Crystal & Symmetry & System & Theory & Remark & Hole effective mass (harmonic mean over directions) [m₀] \\
\hline
ZrK3NaSe2S2 & Cmm2 & - & r2SCAN+SOC & doubtful & 5.163 \\
RbKC2O2 & Cmcm & +3% uniaxial strain along [010] & DFT-HSE06 & doubtful & 2.800 \\
K2SnHfSe4 & Imma & - & rSCAN & - & 0.284 \\
C28H30O2S2 & P-1 & at 3 GPa & r2SCAN+D3(BJ) & - & 1.574 \\